According to ωB97M-V//ωB97X-D3(BJ), gaseous i-C4H10 (name: isobutane) has a C 2p character of the vertically ionized orbital of 62 %, a H 1s character of the vertically ionized orbital of 35 % and a r_rms of the orbital vacated on vertical ionisation of 1.7 Å.

At the ωB97M-V//ωB97X-D3(BJ) level, gaseous ZnMe(CF3) (name: methyl(trifluoromethyl)zinc) shows a C 2p character of the vertically ionized orbital of 58 %, a F 2p character of the vertically ionized orbital of 20 %, a C 2s character of the vertically ionized orbital of 14 %, a proportion of the orbital losing an electron on vertical ionization that is not described by the free atoms' occupied shells of 7 % and a r_rms of the orbital vacated on vertical ionisation of 2.1 Å.

At the ωB97M-V//ωB97X-D3(BJ) level, gaseous Al(tBu)Cl2 (name: (tert-butyl)dichloroaluminium) shows a C 2p character of the vertically ionized orbital of 55 %, a H 1s character of the vertically ionized orbital of 18 %, a Cl 3p character of the vertically ionized orbital of 12 %, an Al 3s character of the vertically ionized orbital of 7 %, an Al 3p character of the vertically ionized orbital of 4 % and a r_rms of the orbital vacated on vertical ionisation of 1.9 Å.

At the ωB97M-V//ωB97X-D3(BJ) level, gaseous ZrCl3(acac) (name: (acetylacetonato)trichlorozirconium) shows a C 2p character of the vertically ionized orbital of 61 %, an O 2p character of the vertically ionized orbital of 29 %, a Cl 3p character of the vertically ionized orbital of 4 % and a r_rms of the orbital vacated on vertical ionisation of 1.9 Å.

At the ωB97M-V//ωB97X-D3(BJ) level, gaseous BaMe2 (name: dimethylbarium) shows a C 2p character of the vertically ionized orbital of 78 %, a C 2s character of the vertically ionized orbital of 8 %, a proportion of the orbital losing an electron on vertical ionization that is not described by the free atoms' occupied shells of 9 % and a r_rms of the orbital vacated on vertical ionisation of 2.3 Å.

At the ωB97M-V//ωB97X-D3(BJ) level, gaseous GeMe3(CH2Ph) (name: (benzyl)trimethylgermane) shows a C 2p character of the vertically ionized orbital of 90 %, a Ge 4p character of the vertically ionized orbital of 5 % and a r_rms of the orbital vacated on vertical ionisation of 2.3 Å.

According to ωB97M-V//ωB97X-D3(BJ), gaseous EtCp (name: ethylcyclopentadienyl radical) (remark: spin-contaminated) has a C 2p character of the vertically ionized orbital of 94 %, a H 1s character of the vertically ionized orbital of 5 % and a r_rms of the orbital vacated on vertical ionisation of 1.8 Å.

At the ωB97M-V//ωB97X-D3(BJ) level, gaseous C2H5 (name: ethyl radical) shows a C 2p character of the vertically ionized orbital of 88 %, a H 1s character of the vertically ionized orbital of 11 % and a r_rms of the orbital vacated on vertical ionisation of 1.3 Å.

According to ωB97M-V//ωB97X-D3(BJ), gaseous BH2Ph (name: phenylborane) has a C 2p character of the vertically ionized orbital of 98 % and a r_rms of the orbital vacated on vertical ionisation of 1.8 Å.

At the ωB97M-V//ωB97X-D3(BJ) level, gaseous Co(EtCp)H (name: (ethylcyclopentadienyl)hydridocobalt) (remark: spin-contaminated) shows a C 2p character of the vertically ionized orbital of 76 %, a Co 3d character of the vertically ionized orbital of 9 %, a Co 4s character of the vertically ionized orbital of 6 %, a H 1s character of the vertically ionized orbital of 6 % and a r_rms of the orbital vacated on vertical ionisation of 2.0 Å.

At the ωB97M-V//ωB97X-D3(BJ) level, gaseous c-C4F7 (name: heptafluorocyclobutyl radical) shows a C 2p character of the vertically ionized orbital of 65 %, a F 2p character of the vertically ionized orbital of 28 %, a proportion of the orbital losing an electron on vertical ionization that is not described by the free atoms' occupied shells of 6 % and a r_rms of the orbital vacated on vertical ionisation of 1.4 Å.

According to ωB97M-V//ωB97X-D3(BJ), gaseous GaMe3(NH3) (name: amminetrimethylgallium) has a C 2p character of the vertically ionized orbital of 75 %, a Ga 4p character of the vertically ionized orbital of 10 %, a H 1s character of the vertically ionized orbital of 7 %, a C 2s character of the vertically ionized orbital of 5 % and a r_rms of the orbital vacated on vertical ionisation of 1.9 Å.